La2Mg4NiAg (Amm2, orthorhombic) was studied in r²SCAN, where its mean Bader effective charge QB of La equals 1.07 e, its mean Bader effective charge QB of Mg equals 0.90 e, its mean Bader effective charge QB of Ni equals -3.02 e and its mean Bader effective charge QB of Ag equals -2.71 e.